{"formula": "vanadium aluminium carbide MAX phase", "case": "-0.8% biaxial strain in the (11-20) plane", "xc": "r2SCAN", "volume [Å³ per atom]": 12}
{"formula": "Mg4Ti4FeRu3Ni4", "sg": "No. 215", "xc": "PET-OMat-S (machine-learned potential)", "volume [Å³ per atom]": 14}
{"formula": "BaNb5O8", "sg": "P4/m", "case": "-0.75% biaxial strain in the (001) plane", "xc": "PBEsol", "volume [Å³ per atom]": 12}
{"formula": "Hf2Nb3Te4", "sg": "No. 8", "xc": "r2SCAN", "volume [Å³ per atom]": 23}